DFT results

## TiZr2S6 (C2/m)
r2SCAN+rVV10 results
unit cell dimension a: 13.21 angstrom
b: 3.594 angstrom
unit-cell parameter c: 8.530 angstrom
D_calc: 3.590 g/cc
average nearest-neighbour interatomic distance: 2.488 angstrom
∠(a, c) of the conventional cell: 105.1 deg

## GaZn2LaGe (Imm2)
rSCAN results
D(E) averaged from about 0.2 eV below to about 0.2 eV above EF: 0.262 states/eV per atom

## Y4SbS3 (Cmmm)
HSE06 results
bulk modulus B0: 87 GPa

## spinel cadmium aluminum oxide, [110], [001] shear strain component = +3%
r2SCAN results
remark: without LO-TO splitting
maximum zone-center phonon frequency (no LO-TO splitting): 790 cm⁻¹

## Ga3AlSb4 (P-4m2)
r2SCAN results
D_calc: 5.178 g/cc
average nearest-neighbour interatomic distance: 2.659 angstrom
unit cell dimension a: 4.350 angstrom
unit-cell parameter c: 12.26 angstrom
⟨d⟩ from the Sb site to its 4 NNs: 2.660 angstrom

## Lu (P63/mmc), +3% biaxial strain in the (11-20) plane
HSE12 results
lowest optical-branch frequency at the BZ center (negative for an imaginary mode): 52.64 cm⁻¹

## Mg2SiTe3Se (Cm)
HSEsol+SOC results
calculated band gap: 2.45 eV

## ordered Sn0.25Si0.125Ge0.625 (Cm)
HSE06 results
E_f: 0.10 eV/atom

## ordered NaAuSe1.5S0.5 (Amm2)
PET-OMat-S (machine-learned potential) results
volume per atom: 24.7 A^3/atom

## Co3V2 (Immm), at 12 GPa
r2SCAN results
remark: without LO-TO splitting
maximum zone-center phonon frequency (no LO-TO splitting): 323 cm⁻¹

## V2CuLiMg2O8 (Amm2)
LDA results
remark: doubtful
reciprocal of the direction-averaged inverse hole effective mass: 2.611 m_e

## AlTi2 (P63/mmc)
HSE06 results
remark: without LO-TO splitting
maximum zone-center phonon frequency (no LO-TO splitting): 369 cm⁻¹